Computed values

[r²SCAN] crystalline W3Ir on amorphous HfSiO4, interfacial oxygen 7 nm⁻² (remark: a learned potential made the glass): workfunction of the detached gate metal = 5.436 eV, unrelaxed interfacial separation energy per unit area = 1.143 J/m^2
[r²SCAN+rVV10] P63/mmc C(0001) on Pm-3m CsPbF3(110): minimum distance across the interface d_min = 3.00 angstrom, interface dipole = -0.22 eV
[r²SCAN] CdTa on amorphous HfO2 (remark: a learned potential made the glass; this method failed a lab check: effective work function on HfO₂): gate electrode EWF = 3.666 eV
[r²SCAN with HSE06 band edges] TiRh3/4H-SiC(0001) stack (remark: this method failed its lab check): barrier height Φ_Bn = 1.44 eV, barrier height Φ_Bp = 1.70 eV
[r²SCAN with HSE06 band edges] Nb3In/GaAs(100) stack (remark: this method failed its lab check): barrier height Φ_Bn = 0.64 eV, barrier height Φ_Bp = 0.58 eV
[r²SCAN+rVV10] Aem2 Ta3S2(010) on Fm-3m ScAs(100): work of separation W_sep = 0.40 J/m^2, minimum distance across the interface d_min = 2.82 angstrom, contact potential difference V_CPD = 0.62 eV
[r²SCAN+rVV10] NiGe(210)–Au(001) interface: work of separation W_sep = 2.29 J/m^2, metal–substrate work of adhesion W_a (not exceeding 2σ_metal) = 2.29 J/m^2, wetting angle = 50 deg, interface distance d_int = 1.45 angstrom
[r²SCAN with HSE06 band edges] Be4B on Ge(110) (remark: this method failed its lab check): barrier height Φ_Bn = 0.30 eV, barrier height Φ_Bp = 0.36 eV
[r²SCAN+rVV10] YNiBi(100) on SnF3(100): work of separation W_sep = 1.00 J/m^2, minimum distance across the interface d_min = 2.27 angstrom, interface dipole = -0.89 eV
[r²SCAN] Ti3Cu4/Ga2AsSb(001) stack: interfacial energy γ = 0.02 J/m^2
[r²SCAN+rVV10] P63/mmc Hf(10-11) on Cm B4C(010): minimum distance across the interface d_min = 2.21 angstrom, interface dipole = -0.64 eV
[r²SCAN] TiTe/GaN(10-10) stack: interfacial energy γ = -1.16 J/m^2
[r²SCAN+rVV10] cubic La2O3(110) on cubic GeTe(110): work of separation W_sep = 0.83 J/m^2, minimum distance across the interface d_min = 1.81 angstrom, interface dipole = -2.57 eV
[r²SCAN+rVV10 with HSE06 band edges] Fd-3m C(110) on I-42d AgAlTe2(110): valence-band edge of C above that of AgAlTe2 = -0.67 eV, conduction-band edge of C above that of AgAlTe2 = 2.67 eV
[r²SCAN with HSE06 band edges] largely disordered Ca3Ni on amorphous HfO2, interfacial oxygen 4.5 nm⁻² (remark: a learned potential made the glass; doubtful): barrier height Φ_Bp = 4.70 eV
[r²SCAN+rVV10] SrHfO3(001) on MgAl2O4(110): work of separation W_sep = 2.94 J/m^2, minimum distance across the interface d_min = 1.81 angstrom, interface dipole = -0.35 eV
[a dielectric-dependent hybrid+SOC] β-Al1.5In0.5O3/β-In0.25Ga1.75O3 on β-Al0.25In0.25Ga1.5O3(010) (remark: this method failed a lab check: barrier for holes): valence-band edge of β-Al1.5In0.5O3 above that of β-In0.25Ga1.75O3 = -0.169 eV
[r²SCAN+rVV10 with HSE06 band edges] Ti5Si4(100)/CuNbO3(110) (remark: this method failed a lab check: a barrier's change between two metals on one substrate): barrier height Φ_Bn = 0.43 eV, barrier height Φ_Bp = 1.81 eV
[r²SCAN+rVV10] PbS(100) on KN3(001): work of separation W_sep = 0.33 J/m^2, minimum distance across the interface d_min = 2.92 angstrom, interface dipole = 0.16 eV
[r²SCAN] Ir on α-Ga2O3(0001): interfacial energy γ = 2.57 J/m^2
[r²SCAN+rVV10] Ni2Si(001) on TeO2(100) (remark: this method failed a lab check: work of separation): work of separation W_sep = 2.01 J/m^2
[r²SCAN] NiGe on diamond(001): interfacial energy γ = 3.96 J/m^2
[r²SCAN+rVV10] MgB7(001) on Bi2GeTe4(0001): work of separation W_sep = 1.41 J/m^2, minimum distance across the interface d_min = 2.22 angstrom, interface dipole = -0.49 eV
[r²SCAN+rVV10] HfTiTe4 (2L) (remark: this method failed a lab check: work of separation): ideal work of separation = 0.331 J/m^2
[r²SCAN] GdB2/β-Ga2O3(-201) stack: interfacial energy γ = -2.90 J/m^2
[r²SCAN+rVV10 with HSE06 band edges] GdVO4(100)/tetragonal ZrO2(101) junction (remark: 4f levels left out): valence-band edge of GdVO4 above that of ZrO2 = 0.06 eV, conduction-band edge of GdVO4 above that of ZrO2 = -1.17 eV
[r²SCAN+rVV10] TiN(001) on Nb2O5(111) (B-type pentoxide structure) (remark: this method failed its lab check): work of separation W_sep = 1.42 J/m^2, metal–substrate work of adhesion W_a (not exceeding 2σ_metal) = 1.42 J/m^2, wetting angle = 102 deg
[r²SCAN with HSE06 band edges] PtCoO2/Ga2AsSb(110) stack (remark: this method failed its lab check): barrier height Φ_Bn = 0.18 eV, barrier height Φ_Bp = 0.23 eV
[r²SCAN+rVV10] Ti2AlC(0001) on TiH2(101): work of separation W_sep = 3.88 J/m^2, minimum distance across the interface d_min = 1.90 angstrom, contact potential difference V_CPD = 0.63 eV
[r²SCAN+rVV10 with HSE06 band edges] P21 Te2O5(001) on Fm-3m CsH(100): valence-band edge of Te2O5 above that of CsH = -0.56 eV, conduction-band edge of Te2O5 above that of CsH = -0.45 eV
[r²SCAN+rVV10] Nb5Se4(100) on CuInS2(101) (remark: this method failed a lab check: work of separation): work of separation W_sep = 0.69 J/m^2
[r²SCAN+rVV10] HfSe3/BiOBr van der Waals heterostructure: interlayer binding energy = 13.23 meV/Å², vertical distance between the layers = 3.518 angstrom